AM05 predicts that monoclinic Ag4InGaB2S8 (space group C2, no. 5) has a hole mass (harmonic mean over directions) of 0.864 m_e.
r²SCAN gives α-silicon nitride a hole mass (harmonic mean over directions) of 1.365 m_e.
optPBE-vdW predicts that orthorhombic ScSeCl (space group Pmmn, no. 59) (remark: doubtful) has a hole mass (harmonic mean over directions) of 0.569 m_e.
r²SCAN gives BiO2 (space group C2/c) (+1.5% biaxial strain in the (100) plane) a hole mass (harmonic mean over directions) of 2.031 m_e, an energy relative to the unstrained cell of 3.113 meV/atom and a mean in-plane stress, positive in tension of 2.637 GPa.